Task: estimate the GGA-PBEsol result for a substitutional Ta impurity at the vanadium site in TiV$_2$Pt$_9$ (space group P4/mmm) (substituted fraction x = 1/8).
Answer: density of states within about 0.4 eV of the Fermi level 0.852 states/eV per atom, spin polarisation near the Fermi level 59.49 %, net spin moment of the cell 10.5 μB and largest spin moment on one atom 1.604 μB

Task: estimate the HSEsol result for a sheet of Zr2TiS3Se3 (space group Cm) (1 layer).
Answer: computed smallest direct gap 1.006 eV

Task: estimate the DFT-LDA result for the (110) surface of LiO (space group Pnma) (7.9 Å film) (remark: doubtful: it includes the strain energy of another functional's geometry).
Answer: surface energy 1.1 J/m²

Task: estimate the HSE result for AgAl$_3$AsPTe$_2$ (space group I2$_1$2$_1$2$_1$).
Answer: density 4.406 g/cm³, mean distance to the nearest neighbour 2.515 Å, lattice constant a 5.788 Å, lattice constant b 5.790 Å, lattice constant c 24.74 Å and mean distance from As to its 4 nearest neighbours 2.485 Å

Q: What does GGA-PBEsol give for KCeSe$_4$ (space group P4/nbm) (remark: doubtful)?
A: The density of states within about 0.4 eV of the Fermi level is 1.335 states/eV per atom.

Q: What does r²SCAN give for a substitutional Sb impurity at the Te site (site 4 of 4) in Ge$_7$S$_2$SeTe$_4$ (space group Cm) (substituted fraction x = 1/12) (remark: doubtful: it relaxed to a cell whose proportions differ from the given one's by over 8%)?
A: The substitution energy is 1.1 eV.

Q: What does PET-OMAD-S (machine-learned potential) give for Mg$_2$LaInSi (space group I4mm) (remark: without LO-TO splitting)?
A: The top optical phonon is 304 cm⁻¹.

Q: What does GGA-PBEsol give for Li$_3$AgCd$_2$Ge$_2$Se$_6$Te$_2$ (space group P1)?
A: The energy of formation is -0.5 eV per atom.

Task: estimate the vdW-DF result for a (101) slab of CrAl$_4$ (film thickness ca. 12 Å, Miller indices {215} in the underlying tetragonal lattice, Au substitution at the outermost Al positions).
Answer: work function 4.4 eV

Q: What does HSE give for a neutral missing O atom (site 2 of 4) in Sr$_3$Zr$_2$RuO$_9$ (space group P4/mmm) (calculated in a cell of 30 atoms)?
A: The net spin moment of the cell is 2 μB and the largest spin moment on one atom is 0.690 μB.

Q: What does r²SCAN give for Mo substituting for P in CuPN2 (space group I-42d) (6.25% Mo)?
A: The lattice constant a is 4.462 Å, the lattice constant c is 7.824 Å, the mean distance from the doped site to its 4 nearest neighbours is 1.919 Å and the change in volume per atom is 1.763 %.

Q: What does DFT-LDA give for the lithium indium sulfide (1 0 0) surface (space group Pna2$_1$) (13.8 Å thick layer)?
A: The ionization potential is 6.1 eV.

Task: estimate the r2SCAN+SOC result for the Hf$_3$Zn$_2$ (1 1 0) surface (space group P4/mmm) (9.1 Å thick layer).
Answer: density of states within about 0.2 eV of the Fermi level 0.891 states/eV per atom

Task: estimate the HSE03 result for O substituting for P (site 5 of 5) in Ga5Al3P5As3 (space group Pm) (1 in 10).
Answer: computed gap between filled and empty levels 0.200 eV, net spin moment of the cell 1 μB and largest spin moment on one atom 0.324 μB

Q: What does HISS give for the PtNi$_6$Zn$_2$ (1 0 0) surface (space group C2/m) (7.6 Å thick layer) (remark: doubtful)?
A: The work function is 4.2 eV.

Q: What does HSE give for a neutral In vacancy (site 7 of 7) in In7P2Sb5 (space group Cm) (42-atom cell) (remark: doubtful)?
A: The net spin moment of the cell is 0.500 μB and the largest spin moment on one atom is 0.337 μB.

Task: estimate the GGA-PBEsol result for the FeCoNi$_3$ (1 1 0) surface (space group I4mm) (6.9 Å thick layer).
Answer: surface energy 2.7 J/m²

Q: What does r²SCAN give for the Ti$_6$MoCo$_5$ (0 1 0) surface (space group Cmmm) (18.8 Å thick layer)?
A: The mean distance to the nearest neighbour is 2.514 Å, the distance between the film's outermost nuclei is 17.00 Å and the shortest distance between two atoms is 2.360 Å.

Q: What does HSE give for SiGe (space group Fmmm)?
A: The lattice constant a is 3.921 Å, the lattice constant b is 9.503 Å, the lattice constant c is 9.729 Å, the density is 3.691 g/cm³, the mean distance to the nearest neighbour is 2.393 Å and the shortest distance between two atoms other than H is 2.358 Å.

Q: What does GGA-PBEsol give for ZrTi$_2$Nb$_3$Ni$_9$ (space group P1)?
A: The energy of formation is -0.2 eV per atom.

Task: estimate the HSE03 result for the pseudobrookite Sc$_2$TiO$_5$ (0 0 1) surface (20.0 Å thick layer) (remark: doubtful: it includes the strain energy of another functional's geometry).
Answer: surface energy 1.2 J/m²

Q: What does r2SCAN+D3(BJ) give for the Sr$_3$Ca$_4$Zn (1 1 0) surface (space group P4/mmm) (13.7 Å thick layer)?
A: The density of states within about 0.2 eV of the Fermi level is 1.096 states/eV per atom.

Q: What does r²SCAN give for a substitutional Hf impurity at the Ta site in ordered Ta$_{0.5}$Nb$_{0.5}$W (space group P4/mmm) (substituted fraction x = 1/8)?
A: The density of states within about 0.4 eV of the Fermi level is 0.790 states/eV per atom.

Task: estimate the r²SCAN result for BaMg$_2$Au$_2$ (space group I4/mmm).
Answer: density of states within about 0.4 eV of the Fermi level 0.480 states/eV per atom

Q: What does MACE-MPA-0 (machine-learned potential) give for Sn$_3$As$_2$S$_6$ (space group P-3)?
A: The bulk modulus is 31 GPa.

Q: What does GGA-PBEsol give for the Mn$_3$Ge (0001) surface (space group P6$_3$/mmc) (4.1 Å thick layer)?
A: The net moment is 0.7 μB per atom.

Task: estimate the r²SCAN result for the Hf$_4$NiSn (1 0 1) surface (space group P4/mcc) (4.2 Å thick layer).
Answer: work function 4.0 eV

Task: estimate the vdW-DF2 result for FrCuF$_3$ (space group I4/mcm).
Answer: energy of formation -2.3 eV per atom

Q: What does HSE give for LiFeHfTiO$_6$ (space group R3)?
A: The shear modulus (Hill average) is 65.51 GPa, the Young's modulus (Hill average) is 171.5 GPa, the elastic constant C11 is 290.4 GPa, the elastic constant C12 is 133.9 GPa, the elastic constant C13 is 73.14 GPa and the elastic constant C33 is 231.2 GPa.

Q: What does MACE-MPA-0 (machine-learned potential) give for Ta$_2$MoCo (space group P4/mmm)?
A: The lowest optical phonon at the zone centre (negative if imaginary) is 77.39 cm⁻¹.

Q: What does r2SCAN+SOC give for neutral antisite Au on the Zn sublattice (site 1 of 3) in Ba$_2$Au$_3$Zn$_4$Ge (space group P-4m2) (30-site supercell, all Δμ = 0 relative to the elemental phases) (remark: doubtful: it includes the strain energy of another functional's geometry)?
A: The defect formation energy is -0.1 eV.

Q: What does HSE give for Pt substituting for Li (site 1 of 3) in Li7TaO6 (space group R3) (1 in 28) (remark: doubtful: it includes the strain energy of another functional's geometry)?
A: The substitution energy is 6.1 eV.